## HfTiGe (001) (space group I4/mmm, No. 139), thickness t = 22.1 Å
PBEsol+DMFT results
largest lasting moment of a d shell in the paramagnet: 0.329 μB
largest instantaneous moment of a d shell: 1.663 μB
mass enhancement of the quasiparticles: 1.201

## SmRh (space group Pm-3m, No. 221)
PBEsol+DMFT results
largest lasting moment of a d shell in the paramagnet: 0.083 μB
largest instantaneous moment of a d shell: 1.199 μB
mass enhancement of the quasiparticles: 1.105

## WFe2Ni (space group I-4m2, No. 119)
PBEsol+DMFT results
largest lasting moment of a d shell in the paramagnet: 1.417 μB
largest instantaneous moment of a d shell: 2.159 μB
mass enhancement of the quasiparticles: 2.589

## Mn2VPO7 (space group Cm)
PBEsol+DMFT results
largest lasting moment of a d shell in the paramagnet: 4.810 μB
largest instantaneous moment of a d shell: 4.830 μB

## YFeB (101) (space group P4/nmm, No. 129), thickness t = 12.7 Å
PBEsol+DMFT results
largest lasting moment of a d shell in the paramagnet: 0.466 μB
largest instantaneous moment of a d shell: 1.775 μB
mass enhancement of the quasiparticles: 1.319

## NdNiSb2 (100) (space group P4/nmm, No. 129), thickness t = 4.3 Å
PBEsol+DMFT results
largest lasting moment of a d shell in the paramagnet: 0.078 μB
largest instantaneous moment of a d shell: 0.981 μB
mass enhancement of the quasiparticles: 1.135

## Fe3CoSi4 (space group R3, No. 146)
PBEsol+DMFT results
largest lasting moment of a d shell in the paramagnet: 0.391 μB
largest instantaneous moment of a d shell: 1.633 μB

## AgTl2CrCl6 (010) (space group C2/m, No. 12), thickness t = 6.9 Å
PBEsol+DMFT results
largest lasting moment of a d shell in the paramagnet: 3.052 μB
largest instantaneous moment of a d shell: 3.212 μB

## HoNi2B2C (space group I4/mmm), (100) surface, 5.2 Å film
PBEsol+DMFT results
largest lasting moment of a d shell in the paramagnet: 0.050 μB
largest instantaneous moment of a d shell: 1.042 μB
mass enhancement of the quasiparticles: 1.147

## Hf2MoFe3 (space group R-3m, No. 166)
PBEsol+DMFT results
remark: not the ground state
largest lasting moment of a d shell in the paramagnet: 0.446 μB
largest instantaneous moment of a d shell: 1.838 μB

## Mn3Ge (space group P63/mmc, No. 194), In_Ge, In doping level: 16.7%
PBEsol+DMFT results
largest lasting moment of a d shell in the paramagnet: 1.706 μB
largest instantaneous moment of a d shell: 2.515 μB

## VW5N6 (space group P-6m2, No. 187)
PBEsol+DMFT results
largest lasting moment of a d shell in the paramagnet: 0.169 μB
largest instantaneous moment of a d shell: 1.730 μB

## A-site-ordered perovskite YMn3Al4O12
PBEsol+DMFT results
remark: not the ground state
largest lasting moment of a d shell in the paramagnet: 3.963 μB
largest instantaneous moment of a d shell: 4.038 μB

## Ti4MoCu3 (space group P4/mmm, No. 123), neutral V_Cu (next to 6 Cu and 8 Ti), supercell size: 32 atoms
PBEsol+DMFT results
largest lasting moment of a d shell in the paramagnet: 0.611 μB
largest instantaneous moment of a d shell: 1.754 μB

## FeIn2Se4 (space group I-4, No. 82), Bi_Fe, on 1 of 5 sublattice sites
PBEsol+DMFT results
largest lasting moment of a d shell in the paramagnet: 3.819 μB
largest instantaneous moment of a d shell: 3.854 μB

## Ti6IrBi (space group Pm-3), Co substituting for Ir, 1 in 4
PBEsol+DMFT results
largest lasting moment of a d shell in the paramagnet: 0.193 μB
largest instantaneous moment of a d shell: 1.670 μB